Formula, Space group, Functional, Remark, Calculated band gap [eV], expt.
ordered LaPd2Ge1.5Si0.5, P-4m2, r2SCAN, -, 0.00, -
BaAgAsS4, I-4, HSE06, -, 2.60, -
SmTbN2, R-3m, r2SCAN, 4f levels left out, 0.24, -
Na2TiO2S, C2/c, HSE06, -, 3.89, -
La3Co intermetallic, Pnma, r2SCAN, -, 0.00, "band gap 0 eV (D0_11, a metal, no gap)"
lithium cerium sulfide (Li3CeS3), R-3, HSE06, -, 3.44, -
ZrTe, P-6m2, HSE06, -, 0.00, -
barium scandium tin selenide (Ba2ScSnSe5), Cmc21, r2SCAN+rVV10, -, 0.00, -
Li4GeO4, Cmcm, r2SCAN, -, 5.04, -
C4H5CuN2S3, P21/c, HSE06, -, 2.91, -
potassium thallium tin bromide (KTlSn2Br6), R3, HSE06, -, 3.23, -
radium bismuth americium oxide (Ra2BiAmO6), C2/m, HSE06, -, 1.38, -